Calculated properties

When orthorhombic Ba2ZnSe3 (Pnma, no. 62) is calculated with r2SCAN+rVV10, the density is 5.40 g/cm3, the E_hull (compound itself excluded from the hull) is -16 meV atom⁻¹ and the cohesive energy Ec is 4.25 eV atom⁻¹.

We ran r2SCAN meta-GGA on tetragonal Ni2Zn3 (I4/mmm, no. 139) and found that its net magnetization is 0.00 μB/atom.

When a (0001)-oriented surface of rhombohedral Ti3Al2N2 (R-3m, no. 166) is calculated with r2SCAN+rVV10, the workfunction is 4.15 eV.

When orthorhombic MgHf2ZnAl8 (Imm2, no. 44) is calculated with r2SCAN meta-GGA, the density is 5.46 g/cm3, the cohesive energy Ec is 3.98 eV atom⁻¹ and the DOS(EF) is 0.338 per eV per atom.

When hexagonal YTh2 (P6/mmm, no. 191) is calculated with r2SCAN meta-GGA, the density is 9.23 g/cm3, the E_hull (compound itself excluded from the hull) is 65 meV atom⁻¹, the cohesive energy Ec is 5.27 eV atom⁻¹ and the DOS(EF) is 1.10 per eV per atom.

We ran r2SCAN+rVV10 on a (0001)-oriented surface of trigonal InNbMoO7 (P-3, no. 147) and found that its semi-local DFT ionization potential (IP) is 9.24 eV and its semilocal electron affinity χ = E_vac − EC is 5.75 eV.

We ran HSE06 hybrid DFT on monoclinic Ba2Sr2HfZr3O12 (P2_1/c, no. 14) and found that its computed band gap is 5.12 eV.

We ran r2SCANh on triclinic Y4Bi4Sn6RuWO28 (P1, no. 1) and found that its computed fundamental gap including spin–orbit effects is 1.17 eV and its density is 7.63 g/cm3.

When LuTa4Re3Os2 (R-3m) is calculated with r2SCAN meta-GGA, the G is 140 GPa and the Young's modulus of elasticity is 358 GPa.

We ran r2SCAN meta-GGA on HfNb4O8 (P63/mmc) and found that its net magnetization is 0.00 μB/atom.

When Nb2WMo2O14 (Cm) is calculated with HSE06 hybrid DFT, the computed band gap is 3.16 eV.

When a (2 1 0)-oriented surface of cubic Ga3AlP4 (P-43m, no. 215) is calculated with r2SCAN meta-GGA, the surface energy γ is 1.16 J/m2.

We ran r2SCAN meta-GGA on CsScIr5Ge2 (P4/mmm) and found that its mean surface energy of the equilibrium morphology is 0.70 J/m2, its Wulff area fraction of the main facet family is 65 %, its equilibrium crystal shape (ECS) flatness is 3.9, its crystal elongation from the Wulff construction is 1, its particle sphericity from the Wulff construction is 0.69 and its 5 nm particle formation energy is -0.273 eV atom⁻¹.

When KGaTe2 (I4/mcm) is calculated with r2SCAN meta-GGA, the formation energy from the elements is -0.85 eV atom⁻¹.

When hexagonal CuIn8Al7O24 (P-6m2, no. 187) is calculated with r2SCANh, the net magnetization is 0.00 μB/atom.

We ran HSE06 hybrid DFT on orthorhombic AcInN2 (Pnma, no. 62) and found that its volume per atom is 16.4 Å³ per atom.